According to r2SCAN, trigonal AlMo (space group P-3m1, No. 164) has a density of 6.76 g/cm³, a cohesive energy of 4.67 eV/atom and a states at Fermi level of 0.513 per eV per atom. At the r2SCAN+rVV10 level, the 2D heterostructure In2Se3-tet/GeS shows a binding energy of 14.9 meV/Å², a spacing of 3.36 Å and an interface dipole of -0.0613 eV.